compound & case & theory & remark & ¹⁷O isotropic hyperfine coupling constant [MHz] & ¹⁷O HFC tensor principal value of least magnitude [MHz] & ¹⁷O hyperfine tensor eigenvalue of second-largest magnitude [MHz] & ¹⁷O HFC tensor principal value of greatest magnitude [MHz] \\
\hline
amorphous InGaZnO4 (cooled at 270 K/ps) & O atom (neighbours Ga at 1.78 Å (which has 4 O), Zn at 1.93 Å (4 O), In at 2.21 Å (5 O); 4.03 Å from the defect) at an O vacancy holding one H (charge 0; as H on metal; the missing O was bonded to 1 In, 1 Ga and 2 Zn; nearest metals Ga at 1.8 Å, Zn at 2.1 Å, In at 2.4 Å, Zn at 2.6 Å and Ga at 2.6 Å) & HSE06 on r2SCAN geometries & not checked against measurements; a learned potential made the glass; this form is never the stable one in HSE06 & -25.3 & -14.5 & -14.5 & -47.1 \\